First-principles data

HISS run on an interstitial O2 molecule in amorphous In-Zn oxide (In:Zn = 1:5), at a site beside a void where it rests at charge 0 as a triplet O2 molecule, with O bonded to no metal, and O bonded to Zn at 2.27 Å, Fermi level at the conduction band minimum, against O2 gas (remark: a learned potential made the glass; not checked against measurements, and a related check on crystals missed; without dispersion; one site in one model) finished: ΔE_f (charge 0) = 1.70 eV, ΔE_f (charge -1) = 0.25 eV, ΔE_f (charge -2) = -1.23 eV
r²SCAN+rVV10//rev-vdW-DF2 run on CHCHCHC bound to the silicon-terminated (10-11) face of hexagonal-phase MoSi2 (remark: the same calculation in rev-vdW-DF2 missed its lab check) finished: ΔE_form (ref. CH4(g) and H2(g)) = 4.78 eV
HSE06 (relaxed in HSE06) run on one H atom captured in an O vacancy in a-InGaZnO_x (In:Ga:Zn = 1:3:2), average over sites, Fermi energy at the conduction band bottom, with respect to ½O2 and ½H2 (remark: a learned potential made the glass; not checked against measurements) finished: ΔE_f (charge +1) = 3.82 eV
HSE06 (relaxed in HSE06) run on nitrogen-on-oxygen substitutional defect in amorphous indium-gallium-zinc oxide (In:Ga:Zn molar ratio of 2:1:2), O site with Ga–O = 1.90 Å and Zn–O = 2.05, 2.05, 2.05 Å before defect formation, E_F = E_CBM, chemical potentials from ½N2 and ½O2 (remark: a learned potential made the glass; not checked against measurements, and a related check on crystals missed; one site in one model) finished: ΔE_f (charge +1) = 4.15 eV, ΔE_f (charge 0) = 4.54 eV, ΔE_f (charge -1) = 3.91 eV
optB88-vdW//rev-vdW-DF2 run on CH3CH2CH/Pt(111) (remark: the same calculation in rev-vdW-DF2 missed its lab check) finished: ΔE_form (ref. CH4(g) and H2(g)) = 1.65 eV
r²SCAN+rVV10//rev-vdW-DF2 run on CH3NC(CH3)(O)NCH3 adsorbed on Rh(111) (remark: the same calculation in rev-vdW-DF2 missed its lab check; the slab's lower magnetic state isn't used) finished: E_f (vs. CH4(g), NH3(g), H2O(g), H2(g)) = 4.44 eV
r²SCAN run on interstitial O in amorphous In-Zn-O with an In/Zn atomic ratio of 1/1, at a site where it rests at charge 0 as a peroxide ion, with O bonded to Zn at 1.99 Å, Zn at 2.16 Å, In at 2.21 Å, and O bonded to Zn at 2.12 Å, Zn at 2.19 Å, In at 2.30 Å, Fermi level at the conduction band minimum, against ½O2 (remark: a learned potential made the glass; not checked against measurements, and a related check on crystals missed; a single hole may be bound too weakly; one site in one model) finished: ΔE_f (charge -1) = 0.44 eV
r²SCAN run on fluorine-on-oxygen substitutional defect in amorphous indium-gallium-zinc oxide (In:Ga:Zn molar ratio of 3:2:1), O site with Ga–O = 2.00 Å and In–O = 2.15, 2.17, 2.23 Å before defect formation, E_F = E_CBM, chemical potentials from ½F2 and ½O2 (remark: a learned potential made the glass; not checked against measurements; one site in one model; includes a lasting rearrangement of the glass) finished: ΔE_f (charge -1) = 0.34 eV
rev-vdW-DF2 run on SiBr2N(CH3)2 adsorbed on Sc/Si-terminated ScSi(010) (axes c < a < b) (remark: this method missed its lab check; some starts fell apart, so it may be short-lived) finished: formation energy w.r.t. CH4(g), NH3(g), SiH4(g), HBr(g) and H2(g) = -2.29 eV
RPBE//rev-vdW-DF2 run on CHCCH adsorbed on Mo(111) (remark: the same calculation in rev-vdW-DF2 missed its lab check) finished: ΔE_form (ref. CH4(g) and H2(g)) = 3.41 eV
r²SCAN+rVV10//rev-vdW-DF2 run on CH3CH2O adsorbate on ruthenium (0001) with ethylbenzene preadsorbed at an areal density of 1.3 nm⁻², 1.59 nm² cell, PhEt: ethylbenzene (remark: the same calculation in rev-vdW-DF2 missed its lab check on clean surfaces) finished: ΔE_form with CH4, H2O and H2 gases as the energy reference = 0.94 eV
HISS run on F on O's site in amorphous InGaZnO4 of low density (5.53 g/cm³), at an O site originally bonded to Ga at 1.90 Å, Zn at 2.02 Å, In at 2.11 Å, Zn at 2.12 Å, Fermi level at the conduction band minimum, against ½F2 and ½O2 (remark: a learned potential made the glass; not checked against measurements; one site in one model; the ion has left its site, so it's more like an interstitial near a neutral vacancy; includes a lasting rearrangement of the glass) finished: ΔE_f (charge -1) = -0.26 eV
rev-vdW-DF2 run on single adsorbed B atom on Si-terminated IrSi(011), cell axes ordered b < a < c (remark: this method missed its lab check) finished: ΔE_form (ref. BH3(g) and H2(g)) = -0.14 eV
HSE06 (relaxed in HSE06) run on substitutional fluorine impurity (F_O) in an amorphous oxide of In and Ga in the atomic ratio 1:1, average over sites, Fermi energy at the conduction band bottom, with respect to ½F2 and ½O2 (remark: a learned potential made the glass; not checked against measurements; some sites trap no further electrons) finished: ΔE_f (charge +1) = -0.64 eV
DD-PBE0 run on one added water molecule (whole or as two hydroxyls) in amorphous In-Ga oxide (In:Ga = 3:1), at a site beside a void where it rests at charge 0 as two hydroxyls, with O bonded to Ga at 1.95 Å, In at 2.14 Å, In at 2.30 Å, and O bonded to Ga at 1.88 Å, In at 2.24 Å, Fermi level at the conduction band minimum, against water vapour (remark: a learned potential made the glass; not checked against measurements, and a related check on crystals missed; without dispersion; one site in one model; includes a lasting rearrangement of the glass) finished: ΔE_f (charge 0) = -0.91 eV
optB88-vdW//rev-vdW-DF2 run on Al(N(CH3)2)Cp adsorbed on Al/Sc-terminated Al3Sc(111) (remark: the same calculation in rev-vdW-DF2 missed its lab check) finished: energy of formation from Al(s), CH4(g), NH3(g) and H2(g) = 5.59 eV
r²SCAN+rVV10//rev-vdW-DF2 run on adsorbed AlH(CH3)2Cl on Al-terminated Al3Ta(110) (remark: the same calculation in rev-vdW-DF2 missed its lab check) finished: energy of formation from Al(s), CH4(g), HCl(g) and H2(g) = -1.35 eV
rev-vdW-DF2 run on SiH2/W(110) (remark: this method missed its lab check) finished: ΔE_form (ref. SiH4(g) and H2(g)) = -1.97 eV
RPBE//rev-vdW-DF2 run on TaCp(CO) adsorbed on Si-terminated TaSi2(10-12) (remark: the same calculation in rev-vdW-DF2 missed its lab check; the surface itself rearranges) finished: energy of formation from Ta(s), CH4(g), H2O(g) and H2(g) = 7.17 eV
r²SCAN+rVV10//rev-vdW-DF2 run on Rh(C2H4)2 adsorbed on Si-terminated MnP-type RhSi(011) (axes b < a < c) (remark: the same calculation in rev-vdW-DF2 missed its lab check) finished: formation energy referenced to solid Rh and gas-phase CH4 and H2 = 2.96 eV
r²SCAN run on substitutional nitrogen impurity (N_O) in an amorphous oxide of In and Ga in the atomic ratio 1:5, at an O site with original Ga–O bond lengths of 1.84, 1.84 and 1.92 Å, E_F at the CBM, referenced to ½N2 and ½O2 (remark: a learned potential made the glass; not checked against measurements, and a related check on crystals missed; a single hole may be bound too weakly; one site in one model) finished: ΔE_f (charge 0) = 4.18 eV
r²SCAN run on V_O near the a-HfO2/a-InGa3Zn2O8 interface, 0.7 Å from interface 1 in a-InGa3Zn2O8, coordinated by 1 Ga, 1 Hf and 1 Zn, E_F at the a-InGa3Zn2O8 VBM, chemical potential referenced to O2 molecules (remark: one site in one model; a nearby site is lower; a lower state of another sort isn't counted; not converged with the cell's size; a lower structure may be missing; not checked against measurements) finished: ΔE_f, charge state +2 = -0.85 eV
r²SCAN+rVV10//rev-vdW-DF2 run on WO* on Si-terminated t-WSi2(112) (remark: the same calculation in rev-vdW-DF2 missed its lab check) finished: formation energy referenced to solid W and gas-phase H2O and H2 = -0.37 eV
optB88-vdW//rev-vdW-DF2 run on CCCHO adsorbed on Cu(111) (remark: the same calculation in rev-vdW-DF2 missed its lab check) finished: ΔE_form with CH4, H2O and H2 gases as the energy reference = 5.81 eV
r²SCAN+rVV10//rev-vdW-DF2 run on adsorbed cyclic CH(SiH2)CHCHCHCH on the CoSi2(110) surface exposing both Co and Si (remark: the same calculation in rev-vdW-DF2 missed its lab check) finished: ΔE_form with SiH4, CH4 and H2 gases as the energy reference = 4.62 eV
rev-vdW-DF2 run on adsorbed cyclic CCCH2CCCHCHCH on the IrAl(110) surface exposing both Al and Ir (remark: this method missed its lab check) finished: ΔE_form (ref. CH4(g) and H2(g)) = 9.67 eV
RPBE//rev-vdW-DF2 run on cyclo[CH(SiH2)CHCHCHCH] adsorbed on Si-terminated NbSi2(10-12) (remark: the same calculation in rev-vdW-DF2 missed its lab check) finished: ΔE_form with SiH4, CH4 and H2 gases as the energy reference = 6.11 eV
r²SCAN+rVV10//rev-vdW-DF2 run on Co(CH3NC(CH3)NCH2)(Me-amd) adsorbed on Co/Si-terminated CoSi(100), Me-amd: N,N'-dimethylacetamidinate (remark: the same calculation in rev-vdW-DF2 missed its lab check; some starts fell apart, so it may be short-lived; the slab's lower magnetic state isn't used) finished: energy of formation from Co(s), CH4(g), NH3(g) and H2(g) = 7.26 eV
r²SCAN run on O vacancy in a-Ga2O3, site average, E_F at the conduction-band edge, referenced to ½O2 (remark: a learned potential made the glass; not checked against measurements) finished: ΔE_f (charge +2) = 4.76 eV, ΔE_f (charge 0) = 4.11 eV
RPBE//rev-vdW-DF2 run on Hf(CH3O)(MeCp)2(CH3)(NH2) adsorbed on Hf/N-terminated HfN(100) (remark: the same calculation in rev-vdW-DF2 missed its lab check; the program warned about an electronic state; some starts fell apart, so it may be short-lived) finished: E_form (ref. Hf(s), CH4(g), H2O(g), NH3(g), H2(g)) = 13.42 eV
HSE06 (relaxed in HSE06) run on interstitial H in amorphous In-Ga-O with an In/Ga atomic ratio of 2/1, site average, E_F at the conduction-band edge, referenced to ½H2 (remark: a learned potential made the glass; not checked against measurements) finished: ΔE_f (charge +1) = -0.90 eV, ΔE_f for q = -1, considering only hydridic H for q = -1 = 1.33 eV
RPBE//rev-vdW-DF2 run on CH3CHOH adsorbed on Co(0001) (remark: the same calculation in rev-vdW-DF2 missed its lab check) finished: ΔE_form with CH4, H2O and H2 gases as the energy reference = 2.91 eV